Computed values

crystal  symmetry  method  remark  result
Cs3 Pm1 Pr2 S6  C2/m  DFT-HSE06  4f levels left out  calculated band gap E<sub>g</sub> 3.00 eV
Cu1 Sc2 Zn1  P4/mmm  DFT-r2SCAN  -  real part of the dielectric function at 633 nm -0.33; imaginary part of the dielectric constant at a wavelength of 633 nm 11
Cu1 Pd12 Y4  Im-3m  DFT-r2SCAN  -  imaginary part of the dielectric constant due to interband transitions at 0.5 eV 15; imaginary part of the dielectric constant due to interband transitions at 0.75 eV 9.1; imaginary part of the dielectric constant due to interband transitions at 1 eV 8.3; imaginary part of the dielectric constant due to interband transitions at 1.25 eV 13; imaginary part of the dielectric constant due to interband transitions at 1.5 eV 23; imaginary part of the dielectric constant due to interband transitions at 2 eV 24
Zr4InC2Te  P-6m2  DFT-r2SCAN  -  Zr 4d partial density of states at the Fermi level per eV per Zr atom 0.29; In 5s partial density of states at the Fermi level per eV per In atom 0.023; In 5p partial density of states at the Fermi level per eV per In atom 0.12; C 2p partial density of states at the Fermi level per eV per C atom 0.027; Te 5s partial density of states at the Fermi level per eV per Te atom 0.002; Te 5p partial density of states at the Fermi level per eV per Te atom 0.076
C<sub>25</sub>H<sub>20</sub>Cl<sub>4</sub>O<sub>8</sub>S<sub>4</sub>Si  I-4  DFT-HSE06  -  calculated minimum direct band gap 4.11 eV; calculated energy gap including spin-orbit interaction 4.03 eV
Ir2 Ti3 W1  P4/mmm  DFT-r2SCAN  -  imaginary part of the dielectric constant due to interband transitions at 0.5 eV 57; imaginary part of the dielectric constant due to interband transitions at 0.75 eV 49; imaginary part of the dielectric constant due to interband transitions at 1 eV 43; imaginary part of the dielectric constant due to interband transitions at 1.25 eV 41; imaginary part of the dielectric constant due to interband transitions at 1.5 eV 45; imaginary part of the dielectric constant due to interband transitions at 2 eV 27
Al3 Ba2 Ga5  Ibam  DFT-r2SCAN  -  Fermi-level density of states 0.23 per eV per atom
Co1 Ge2 La1  Cmmm  DFT-r2SCAN  -  Bader partial charge averaged over La sites 1.50 e; Bader partial charge averaged over Co sites -0.26 e; Bader partial charge averaged over Ge sites -0.62 e
Fr2Hg3Ge2S8  P-1  r2SCAN+rVV10  -  centre of gravity of the occupied S 3p states with respect to the top of the valence band -1.90 eV
C<sub>8</sub>H<sub>5</sub>ClN<sub>2</sub>O<sub>6</sub>  P-1  r2SCAN+rVV10  -  electron density-of-states effective mass 8.9 mₑ; effective density of states for electrons at T = 300 K 6.7e+20 cm^-3; E<sub>CB2</sub> − E<sub>CB1</sub> 0.06 eV; effective hole mass 13 mₑ; hole DOS mass m<sub>dh</sub> 12 mₑ; effective DOS N<sub>v</sub> (T = 300 K) 1e+21 cm^-3
Ge4 La2 Mg1 Zn3  P-4m2  DFT-r2SCAN  -  calculated band gap E<sub>g</sub> 0.00 eV
ZrVSn  I4/mmm  DFT-r2SCAN  -  calculated band gap E<sub>g</sub> 0.00 eV